Computed values

* HfGeO₄ (hafnium germanate) [Pmmm]: HSE06 theoretical smallest direct gap 3.046 eV
* LuScTi4Co6 [I4/mmm]: rMS-RPBEl density of states within about 0.4 eV of the Fermi level 0.475 states/eV per atom, spin polarisation near the Fermi level 57.08 %, largest spin moment on one atom 1.195 μB